La2Cu4ZnHg3 (C222)
functional: DFT-PBEsol
formation energy from the elements: -0.22 eV/atom

CoGaIr2 (P4/mmm, No. 123)
functional: DFT-HSE06
remark: not the ground state; doubtful
formation energy from the elements: -0.39 eV/atom

CN2Zn (R-3m, No. 166)
functional: DFT-PBEsol
formation energy from the elements: -0.03 eV/atom

CoBiSe (Pmn21)
functional: PET-OMat-S (machine-learned potential)
formation energy from the elements: -0.16 eV/atom

ordered Sc2Te2.5Se0.5 (C2, No. 5)
functional: DFT-PBEsol
formation energy from the elements: -1.26 eV/atom

ordered Cs0.2Rb0.8Cl (Immm, No. 71)
functional: r²SCAN+D4
formation energy from the elements: -2.26 eV/atom

Ba2Au (I4/mmm)
functional: r²SCAN+SOC
remark: doubtful: it includes the strain energy of another functional's geometry
formation energy from the elements: -0.55 eV/atom

TaCuAl (I4mm)
functional: DFT-PBEsol
formation energy from the elements: -0.19 eV/atom

S5Se5Sn2Zr3 (P3m1, No. 156)
functional: r²SCAN+rVV10
formation energy from the elements: -1.24 eV/atom

LiSSeY (Cmm2, No. 35)
functional: DFT-r2SCAN
formation energy from the elements: -2.02 eV/atom

ordered PtAl0.75Ga0.25Ge (P-43m, No. 215)
functional: DFT-r2SCAN
formation energy from the elements: -0.64 eV/atom

CaGaMgZn2 (I-4m2, No. 119)
functional: PET-MAD-S 1.6 (machine-learned potential)
formation energy from the elements: -0.32 eV/atom

Ba2MnO2P2Zn2 (I4/mmm, No. 139)
functional: optB88-vdW
remark: doubtful: it includes the strain energy of another functional's geometry
formation energy from the elements: -1.46 eV/atom

ordered Hf0.25Ti0.75 (P4/mmm, No. 123)
functional: optB88-vdW
formation energy from the elements: 0.09 eV/atom

Li2BaSe2 (I4/mmm)
functional: DFT-PBEsol
formation energy from the elements: -1.56 eV/atom

Al2CdSe2Te2 (C2, No. 5)
functional: DFT-HSE06
formation energy from the elements: -0.77 eV/atom